Computed values

Crystal, Space group, System, Functional, Remark, Result, measured
TaNiGa, Cmcm, -, r²SCAN, -, volume 14.2 Å³ per atom, -
cubic Ni7Mn, "Fm-3m, no. 225", at 8 GPa, GGA-PBEsol, -, net magnetic moment 0.95 μB per atom, -
monoclinic Cd2ZnBe2SSe4, "Cc, no. 9", P1 order with 58% unlike pairs, PET-MAD-S 1.6 (machine-learned potential), -, transverse speed of sound in a polycrystal 2.437 km/s; elastic Debye temperature 289.6 K, -
Sn3Si4C5, P3m1, on the lattice of Ge3Si4C5, HSE, -, density of states within about 0.4 eV of the Fermi level 0.207 states/eV per atom, -
tetragonal VBAsO, "P4/nmm, no. 129", -, LDA, -, net magnetic moment 0.66 μB per atom, -
Sc2Zn5In, Amm2, -, GGA-PBEsol, -, volume 16.8 Å³ per atom, -
rhombohedral MgNdPO, "R-3m, no. 166", -, HSE, -, net magnetic moment 0.75 μB per atom, -
rhombohedral CdTe, "R-3m, no. 166", -, PBEsol+D3, -, mean electron effective mass 0.12 electron masses, "CdTe (F-43m): electron mass = 0.092 m_e (bare mass, polaron effect removed, cyclotron resonance)"
Ti5Mo, P-3m1, -, MACE-MPA-0 (machine-learned potential), doubtful: the cell is unstable against strain in DFT, shear modulus (Hill average) 20.25 GPa; Young's modulus (Hill average) 57.22 GPa; elastic constant C11 143.1 GPa; elastic constant C12 112.6 GPa; elastic constant C13 86.17 GPa; elastic constant C33 135.9 GPa, -
trigonal Be5Hg3S7Se, "P3m1, no. 156", +1.6% biaxial strain in the (10-10) plane, r²SCAN, -, "energy relative to the unstrained cell 4.504 meV/atom; mean in-plane stress, positive in tension 2.451 GPa", -
orthorhombic Co2SrO3, "Cmmm, no. 65", -, LAK, doubtful, net magnetic moment 0.34 μB per atom, -
monoclinic Al2GaMg2, "P2/m, no. 10", -, HSEsol+SOC, -, density of states within about 0.2 eV of the Fermi level 0.346 states/eV per atom, -